bond-cleaving attack of HF, accompanied by HCl, on the Si–N bond of the Si3N4 cluster model Si(OH)F2-NHSiH3 in water, 3 further explicit waters, etchant at 1 mol/L, its parts already together, associative path by ωB97M-V/SMD//B3LYP-D4 (remark: this method missed its lab check; ωB97M-V's Si-N barriers are far below those from measured etch rates) => gas-phase electronic energy term in the Gibbs free energy barrier ΔG‡ at 25 °C -43.3 kJ mol⁻¹, continuum solvation correction ΔΔG_solv to the free-energy barrier at 25 °C 18.5 kJ mol⁻¹, contribution of the zero-point energy change to the free energy of activation at 25 °C 11.2 kJ mol⁻¹, thermal enthalpy contribution to ΔG‡ at 25 °C 1.5 kJ mol⁻¹, entropic contribution (−TΔS‡) to the Gibbs free energy of activation at 25 °C 51.8 kJ mol⁻¹
aqueous cleavage of the Si-O bond of the silicon oxynitride cluster model Si(NH2)3-OSiH3 by F⁻ with NH4⁺, 3 further explicit waters, etchant at 1 mol/L, its parts already together, associative path by ωB97M-V/SMD//B3LYP-D4 (remark: this method missed its lab check; probably overstates the barrier, as another protonated group would leave first) => gas-phase electronic energy term in the Gibbs free energy barrier ΔG‡ at 25 °C 152.4 kJ mol⁻¹, continuum solvation correction ΔΔG_solv to the free-energy barrier at 25 °C -76.9 kJ mol⁻¹, contribution of the zero-point energy change to the free energy of activation at 25 °C -6.3 kJ mol⁻¹, thermal enthalpy contribution to ΔG‡ at 25 °C -0.4 kJ mol⁻¹, entropic contribution (−TΔS‡) to the Gibbs free energy of activation at 25 °C 0.8 kJ mol⁻¹
cluster-model (Si10, H-capped, (100)-like) edge Si(OH)2-Si bond under oxidation by H2O2 with HCl in aqueous solution, 3 further explicit waters, etchant at 1 mol/L, its parts already together, multistep oxidation by ωB97M-V/SMD//B3LYP-D4 (remark: this method missed its lab check) => gas-phase electronic energy term in the Gibbs free energy barrier ΔG‡ at 25 °C 11.5 kJ mol⁻¹, continuum solvation correction ΔΔG_solv to the free-energy barrier at 25 °C 32.2 kJ mol⁻¹, contribution of the zero-point energy change to the free energy of activation at 25 °C -3.0 kJ mol⁻¹, thermal enthalpy contribution to ΔG‡ at 25 °C -0.6 kJ mol⁻¹, entropic contribution (−TΔS‡) to the Gibbs free energy of activation at 25 °C 58.8 kJ mol⁻¹
the aqueous cleavage of the Ge-O bond of GeH2(GeH3)-OH (a cluster model of germanium) by HF with H3O⁺, 3 further explicit waters, etchant at 1 mol/L, its parts already together, associative path by ωB97M-V/SMD//B3LYP-D4 (remark: this method missed its lab check; rough, as its top isn't a saddle) => gas-phase electronic energy term in the Gibbs free energy barrier ΔG‡ at 25 °C -53.1 kJ mol⁻¹, continuum solvation correction ΔΔG_solv to the free-energy barrier at 25 °C 5.0 kJ mol⁻¹, contribution of the zero-point energy change to the free energy of activation at 25 °C 10.7 kJ mol⁻¹, thermal enthalpy contribution to ΔG‡ at 25 °C 4.2 kJ mol⁻¹